First-principles data

compound; system; theory; remark; number of contacts per unit area between film Hf and electrode Ta atoms [per nm²]; shortest Hf(film)–Ta(electrode) distance [Å]; mean contact distance d(Hf_film–Ta_electrode) [Å]; number of contacts per unit area between film Zr and electrode Ta atoms [per nm²]; shortest Zr(film)–Ta(electrode) distance [Å]; mean contact distance d(Zr_film–Ta_electrode) [Å]
short-circuited TaN(111)/Pca2_1-Hf0.5Zr0.5O2(001)/TaN(111) heterostructure with each electrode terminated by its Ta plane; 8 cation planes thick, ordered alloy, rock-salt TaN strained to fit the film, abrupt single-domain model, polarization counted from cubic fluorite, with 1/2 O removed and 1/2 F added for each outermost cation at its top interface, polarized away from the top interface, at the interface that the polarization points away from; r2SCAN+rVV10; not checked against measurements; 13.9; 2.99; 3.55; 11.4; 3.10; 3.44